the HfSn/InAlAs₂ (001) interface was studied in r2SCAN, where its interface energy equals 0.45 J/m².
Within r²SCAN+rVV10, ScB₁₂ (110) on Rb₂SnCl₆ (110) is found to have a shortest distance across of 1.82 Å and an interface dipole of 0.56 eV.
the interface between a-Hf₀.₇Tm₀.₃O₁.₈₅ and InGaAs₂ was studied in r2SCAN (remark: a learned potential made the glass; this method failed its lab check), where its insulator density equals 9.140 g/cm³ and its insulator's optical permittivity equals 4.100.
NbFeSb (110)/hexagonal Si₃N₄ (11-20) was studied in r²SCAN+rVV10 with HSE06 band edges, where its valence offset (film less substrate) equals 1.95 eV and its conduction offset (film less substrate) equals -2.58 eV.
Within r²SCAN with HSE06 band edges, Mo8P5 on Ge(110) (remark: this method failed its lab check) is found to have an electron barrier of 0.54 eV and a hole barrier of 0.11 eV.
Within r²SCAN+rVV10, ML arsenene on a Mo (110) electrode is found to have a unrelaxed work of separation of 1.955 J/m², a spacing of 2.378 Å, a work function of the contact of 4.740 eV and a change of vacuum level on adding the sheet of -0.212 eV.
Within r²SCAN with HSE06 band edges, a Ti₃Ir electrode on a-SiO₂ (remark: a learned potential made the glass; doubtful) is found to have a hole barrier of 5.543 eV.
ErSi on InAlP2(001) was studied in r2SCAN, where its interface energy equals -0.82 J/m².
the TaB/CdTe (001) interface was studied in r2SCAN, where its interface energy equals 2.12 J/m².
Within r²SCAN+rVV10, SrRuO₃ (010) on FeP₂ (101) is found to have a shortest distance across of 1.68 Å and an interface dipole of 0.18 eV.
1L-WSeS/1L-PtS₂ was studied in r²SCAN+rVV10 with HSE06 band edges, where its electron barrier from the lower sheet into the upper equals 0.251 eV.
Within r²SCAN+rVV10, an Al (001) coating on KMgF₃ (110) (remark: this method failed a lab check: a work of adhesion's change between two substrates) is found to have a work of separation of 0.55 J/m², a work of adhesion (at most twice the metal's surface energy) of 0.55 J/m² and a contact angle of 123 degrees.